[HSE06 hybrid DFT] AlN, complex formed by a Zr-on-Al substitution and a Zn-on-Al substitution, charge -1, spin 1/2, about Cs symmetry, nucleus: N with 3 Al at 1.84 to 1.87 Å and 1 Zr at 2.13 Å, 2.13 Å from the atom with the most spin, mean of 2 alike: ¹⁴N A-tensor eigenvalue of smallest magnitude = 2.15 MHz, ¹⁴N principal hyperfine coupling constant (middle by magnitude) = -2.59 MHz, largest-magnitude principal value of the ¹⁴N hyperfine tensor = -3.15 MHz, part of the ¹⁴N hyperfine constant a_iso due to core-electron spin polarization = -0.75 MHz
[HSE06 hybrid DFT] GaN, complex formed by Be at an interstitial site and a P-on-N substitution, charge +1, spin 1/2, about Cs symmetry, nucleus: N with 4 Ga at 1.93 to 1.95 Å, 2.89 Å from the atom with the most spin (remark: this charge is never the stable one): ¹⁴N A-tensor eigenvalue of smallest magnitude = 43.4 MHz, ¹⁴N principal hyperfine coupling constant (middle by magnitude) = 43.5 MHz, largest-magnitude principal value of the ¹⁴N hyperfine tensor = 52.6 MHz, part of the ¹⁴N hyperfine constant a_iso due to core-electron spin polarization = -2.20 MHz